transition-state theory on optB88-vdW//r2SCAN+rVV10 predicts that the reaction MoO2Cl2 → MoO2Cl2* (between the inhibitors) at a full inhibitor layer of 1-hexyne (bound by BuCCH → C6H9* + ½ H2; 5.9 per nm²), less one molecule per cell, on bare Mo(110) surface (1.54 nm² surface unit cell, gas-phase pressure of 10 Pa) (remark: not checked against measurements; from a constrained structure, not a true saddle; the top may be a constrained point on the way into the layer; with estimated vibrations) has a log10 of the net rate per site in s⁻¹, ignoring competing reactions (250 °C) of 0.3, a log10 of the net rate per site in s⁻¹, ignoring competing reactions (400 °C) of 0.1 and a log10 of the net rate per site in s⁻¹, ignoring competing reactions (550 °C) of -0.1.

transition-state theory on r2SCAN+rVV10 predicts that the reaction [C2H3O2]* + HfCp2Cl2 → Cl* + [C2H3O2]Hf(C5H5)2Cl* (HfCp2Cl2 = dichlorobis(cyclopentadienyl)hafnium) at a full inhibitor layer of acetic acid (bound by AcOH → C2H3O2* + ½ H2; 6.7 per nm²) on bare Cu(111) surface (1.48 nm² surface unit cell, gas-phase pressure of 10 Pa) (remark: not checked against measurements; a higher saddle may lie on the way; a surface atom is drawn up, over an unknown barrier; an unconfirmed saddle; the product can fall back, so it assumes a further step that takes 1 s; with estimated vibrations) has a log10 of the net rate per site in s⁻¹, ignoring competing reactions (150 °C) of -22.9, a log10 of the net rate per site in s⁻¹, ignoring competing reactions (250 °C) of -21.2 and a log10 of the net rate per site in s⁻¹, ignoring competing reactions (350 °C) of -20.1.

transition-state theory on r2SCAN+rVV10 predicts that the reaction [CH3O3S]* + HfCl4 → Cl* + [CH3O3S]HfCl3 at a full inhibitor layer of methanesulfonic acid (bound by MeSO3H + NH2* → CH3SO3* + NH3; 3.4 per nm²), less one molecule per cell, on a-Si3N4 with an areal density of 4.3 per nm² for NH2 and 4.3 per nm² for NH (1.16 nm² surface unit cell, gas-phase pressure of 10 Pa) (remark: not checked against measurements; its edge-sharing tetrahedra may be unusually reactive; one patch of a glass that a learned potential made; the slab has a lower form; with estimated vibrations) has a log10 of the net rate per site in s⁻¹, ignoring competing reactions (150 °C) of -11.5, a log10 of the net rate per site in s⁻¹, ignoring competing reactions (250 °C) of -8.8 and a log10 of the net rate per site in s⁻¹, ignoring competing reactions (350 °C) of -7.6.

transition-state theory on rev-vdW-DF2//r2SCAN+rVV10 gives the reaction O-H* + Ru(tmm)(CO)3 → O-Ru(CO)3(tmm·H)* (Ru(tmm)(CO)3 = tricarbonyl(trimethylenemethane)ruthenium) on amorphous MoO3 with 4.1 OH per nm² (a model of molybdenum's native oxide) (1.46 nm² cell, gas at 10 Pa) (remark: this method missed its lab check on sticking probabilities; one patch of a glass that a learned potential made; the product can fall back, so it assumes a further step that takes 1 s) a log10 of the net rate per site in s⁻¹, ignoring competing reactions (150 °C) of -2.6, a log10 of the net rate per site in s⁻¹, ignoring competing reactions (250 °C) of -3.9, a log10 of the net rate per site in s⁻¹, ignoring competing reactions (350 °C) of -5.4 and a log10 of the net rate per site in s⁻¹, ignoring competing reactions (450 °C) of -6.5.

transition-state theory on optB88-vdW//r2SCAN+rVV10 gives the reaction O-H* + HfCp2Cl2 → O-Hf(C5H5)2Cl* + HCl (HfCp2Cl2 = dichlorobis(cyclopentadienyl)hafnium) at a full inhibitor layer of acetic acid (bound by AcOH + OH* → C2H3O2* + H2O; 6.7 per nm²), less one molecule per cell, on a-HfO2 (6.7 OH/nm²) (1.19 nm² surface unit cell, gas-phase pressure of 10 Pa) (remark: not checked against measurements; a lower path may exist; a surface atom is drawn up, over an unknown barrier; an unconfirmed saddle; one patch of a glass that a learned potential made; with estimated vibrations) a log10 of the net rate per site in s⁻¹, ignoring competing reactions (150 °C) of -11.9, a log10 of the net rate per site in s⁻¹, ignoring competing reactions (250 °C) of -9.7 and a log10 of the net rate per site in s⁻¹, ignoring competing reactions (350 °C) of -8.2.

transition-state theory on rev-vdW-DF2//r2SCAN+rVV10 predicts that the reaction O-[C4H12NSi]* + MoCl5 → O-MoCl4* + [C4H12NSi]Cl* at a full inhibitor layer of bis(dimethylamino)dimethylsilane (bound by SiMe2(NMe2)2 + H* → SiC4H12N* + C2H7N; 1.9 per nm²), less one molecule per cell, on disordered RuO2/Ru(0001) with 3.8 OH nm⁻², a stand-in for ruthenium's native oxide (1.57 nm² surface unit cell, gas-phase pressure of 10 Pa) (remark: not checked against measurements; a lower path may exist; from a constrained structure, not a true saddle; its electronic state is in doubt; one patch of a glass that a learned potential made; the final products' energy is unknown; with estimated vibrations) has a log10 of the net rate per site in s⁻¹, ignoring competing reactions (250 °C) of -36.1, a log10 of the net rate per site in s⁻¹, ignoring competing reactions (400 °C) of -25.1 and a log10 of the net rate per site in s⁻¹, ignoring competing reactions (550 °C) of -18.2.

transition-state theory on r2SCAN+rVV10 gives the reaction O-H* + Ru(EtCp)(dmpd) → O-Ru(EtCp)* + Hdmpd (Ru(EtCp)(dmpd) = (2,4-dimethylpentadienyl)(ethylcyclopentadienyl)ruthenium) at a full inhibitor layer of bis(dimethylamino)dimethylsilane (bound by SiMe2(NMe2)2 + H* → SiC4H12N* + C2H7N; 0.7 per nm²) on methylated a-SiO2 (SiOCH model) with 2.8 Si-CH3 and 1.4 OH per nm² (1.45 nm² surface unit cell, gas-phase pressure of 10 Pa) (remark: not checked against measurements; from a constrained structure, not a true saddle; one patch of a glass that a learned potential made; the slab may have a lower form; the top may be a constrained point on the way into the layer; with estimated vibrations) a log10 of the net rate per site in s⁻¹, ignoring competing reactions (150 °C) of -17.4, a log10 of the net rate per site in s⁻¹, ignoring competing reactions (250 °C) of -13.3 and a log10 of the net rate per site in s⁻¹, ignoring competing reactions (350 °C) of -11.0.

transition-state theory on HSE06-D3(BJ)//r2SCAN+rVV10 gives the reaction [C4H8O]H* + Hf(NMe2)4 → [C4H8O]Hf(NMe2)3* + HNMe2 (Hf(NMe2)4 = tetrakis(dimethylamido)hafnium) at a full inhibitor layer of butanal (bound by butanal + H* → C4H9O*; 3.0 per nm²), less one molecule per cell, on hydroxylated monoclinic ZrO2(-111), with 4.5 bridging OH per nm² (1.33 nm² cell, gas at 10 Pa) (remark: not checked against measurements; an unconfirmed saddle; the separated products may be too high; with estimated vibrations) a log10 of the net rate per site in s⁻¹, ignoring competing reactions (150 °C) of -2.5, a log10 of the net rate per site in s⁻¹, ignoring competing reactions (250 °C) of -0.1 and a log10 of the net rate per site in s⁻¹, ignoring competing reactions (350 °C) of -1.3.

transition-state theory on ωB97M-V//r2SCAN+rVV10 gives the reaction C2H5O* + H2O → EtOH + OH* at a full inhibitor layer of ethanol (bound by EtOH + OH* → C2H5O* + H2O; 5.4 per nm²) on a-Al2O3 (7.2 OH/nm²) (1.11 nm² surface unit cell, gas-phase pressure of 10 Pa) (remark: r2SCAN+rVV10 missed its lab check on layers' densities and losses; one patch of a glass that a learned potential made; the loss may only thin the layer; the reference surface relaxed to a lower form; the slab has a lower form) a log10 of the net rate per site in s⁻¹, ignoring competing reactions (150 °C) of -0.2, a log10 of the net rate per site in s⁻¹, ignoring competing reactions (250 °C) of 0.0, a log10 of the net rate per site in s⁻¹, ignoring competing reactions (350 °C) of 0.1 and a log10 of the net rate per site in s⁻¹, ignoring competing reactions (450 °C) of 0.2.

transition-state theory on ωB97M-V//r2SCAN+rVV10 predicts that the reaction C5H13O2Si* + H2 → C5H14O2Si + H* at a full inhibitor layer of trimethoxy(propyl)silane (bound by Si(nPr)(OMe)3 + H* → SiC5H13O2* + CH4O; 1.6 per nm²) on a-Ta2O5 (4.7 OH/nm²) (1.27 nm² surface unit cell, gas-phase pressure of 10 Pa) (remark: r2SCAN+rVV10 missed its lab check on layers' densities and losses; one patch of a glass that a learned potential made; the loss may only thin the layer; the slab has a lower form) has a log10 of the net rate per site in s⁻¹, ignoring competing reactions (150 °C) of -27.1, a log10 of the net rate per site in s⁻¹, ignoring competing reactions (250 °C) of -21.4, a log10 of the net rate per site in s⁻¹, ignoring competing reactions (350 °C) of -17.5 and a log10 of the net rate per site in s⁻¹, ignoring competing reactions (450 °C) of -14.7.

transition-state theory on rev-vdW-DF2//r2SCAN+rVV10 gives the reaction [C6H6N]* + Mo(C6H6)2 → [C6H6N]Mo(C6H6)* + C6H6 at a full inhibitor layer of aniline (bound by aniline → C6H6N* + ½ H2; 4.5 per nm²), less one molecule per cell, on pristine TiN(100) (1.78 nm² surface unit cell, gas-phase pressure of 10 Pa) (remark: not checked against measurements; a structure isn't fully relaxed; an unconfirmed saddle; other bonds change too; with estimated vibrations) a log10 of the net rate per site in s⁻¹, ignoring competing reactions (150 °C) of -15.8, a log10 of the net rate per site in s⁻¹, ignoring competing reactions (250 °C) of -12.7 and a log10 of the net rate per site in s⁻¹, ignoring competing reactions (350 °C) of -10.6.

transition-state theory on optB88-vdW//r2SCAN+rVV10 gives the reaction HfCp(NMe2)3 → Hf(C5H5)(NMe2)2* + NMe2* (HfCp(NMe2)3 = (cyclopentadienyl)tris(dimethylamido)hafnium) at a full inhibitor layer of thiophene (bound by thiophene → C4H4S*; 2.7 per nm²) on bare W(110) surface (1.48 nm² surface unit cell, gas-phase pressure of 10 Pa) (remark: not checked against measurements; other bonds change too; the product can fall back, so it assumes a further step that takes 1 s; with estimated vibrations) a log10 of the net rate per site in s⁻¹, ignoring competing reactions (150 °C) of -9.1, a log10 of the net rate per site in s⁻¹, ignoring competing reactions (250 °C) of -10.1 and a log10 of the net rate per site in s⁻¹, ignoring competing reactions (350 °C) of -11.6.

transition-state theory on rev-vdW-DF2//r2SCAN+rVV10 predicts that the reaction Ru(tmm)(CO)3 → Ru(tmm)(CO)2* + CO (Ru(tmm)(CO)3 = tricarbonyl(trimethylenemethane)ruthenium) at a full inhibitor layer of acetic acid (bound by AcOH + OH* → C2H3O2* + H2O; 3.4 per nm²) on amorphous WO3 surface bearing 4.1 OH groups per square nanometer, a model of the native oxide on W metal (1.46 nm² surface unit cell, gas-phase pressure of 10 Pa) (remark: not checked against measurements; from a constrained structure, not a true saddle; one patch of a glass that a learned potential made; with estimated vibrations) has a log10 of the net rate per site in s⁻¹, ignoring competing reactions (150 °C) of -13.6, a log10 of the net rate per site in s⁻¹, ignoring competing reactions (250 °C) of -11.1 and a log10 of the net rate per site in s⁻¹, ignoring competing reactions (350 °C) of -9.4.

transition-state theory on HSE06-D3(BJ)//r2SCAN+rVV10 predicts that the reaction O-H* + Hf(NO3)4 → O-Hf(NO3)3* + HNO3 on amorphous TiO2 with 4.1 OH per nm² (1.46 nm² cell, gas at 10 Pa) (remark: r2SCAN+rVV10 missed its lab check on sticking probabilities; one patch of a glass that a learned potential made) has a log10 of the net rate per site in s⁻¹, ignoring competing reactions (150 °C) of 2.7, a log10 of the net rate per site in s⁻¹, ignoring competing reactions (250 °C) of 4.0, a log10 of the net rate per site in s⁻¹, ignoring competing reactions (350 °C) of 3.9 and a log10 of the net rate per site in s⁻¹, ignoring competing reactions (450 °C) of 3.4.

transition-state theory on optB88-vdW//r2SCAN+rVV10 gives the reaction SiH3Cl → SiH3* + Cl* on clean (100) surface of Si0.5Ge0.5 with p(2×2) ordering of buckled dimers (1.22 nm² surface unit cell, gas-phase pressure of 10 Pa) (remark: r2SCAN+rVV10 missed its lab check on sticking probabilities; a by-product's leaving isn't counted; a lower path may exist; no saddle was found; one random arrangement of the alloy; the product can fall back, so it assumes a further step that takes 1 s) a log10 of the net rate per site in s⁻¹, ignoring competing reactions (150 °C) of 4.5, a log10 of the net rate per site in s⁻¹, ignoring competing reactions (250 °C) of 2.6, a log10 of the net rate per site in s⁻¹, ignoring competing reactions (350 °C) of 0.5 and a log10 of the net rate per site in s⁻¹, ignoring competing reactions (450 °C) of -1.1.

transition-state theory on rev-vdW-DF2//r2SCAN+rVV10 gives the reaction [C7H5O]* + Ru(tmm)(CO)3 → [C7H5O]Ru(tmm)(CO)2* + CO (Ru(tmm)(CO)3 = tricarbonyl(trimethylenemethane)ruthenium) at a full inhibitor layer of benzaldehyde (bound by benzaldehyde → C7H5O* + ½ H2; 2.5 per nm²), less one molecule per cell, on bare Ru(0001) surface (1.57 nm² surface unit cell, gas-phase pressure of 10 Pa) (remark: not checked against measurements; with estimated vibrations) a log10 of the net rate per site in s⁻¹, ignoring competing reactions (150 °C) of -14.1, a log10 of the net rate per site in s⁻¹, ignoring competing reactions (250 °C) of -11.7 and a log10 of the net rate per site in s⁻¹, ignoring competing reactions (350 °C) of -10.0.

transition-state theory on r2SCAN+rVV10 predicts that the reaction AcOH → C2H4O2* (in which the surface's Si-Si bond parts; AcOH = acetic acid) on Si(100)-(2×1):H with one H per dimer atom (1.18 nm² surface unit cell, gas-phase pressure of 10 Pa) (remark: this method missed its lab check on sticking probabilities; with estimated vibrations) has a log10 of the net rate per site in s⁻¹, ignoring competing reactions (150 °C) of -14.8, a log10 of the net rate per site in s⁻¹, ignoring competing reactions (250 °C) of -11.9, a log10 of the net rate per site in s⁻¹, ignoring competing reactions (350 °C) of -10.0 and a log10 of the net rate per site in s⁻¹, ignoring competing reactions (450 °C) of -8.8.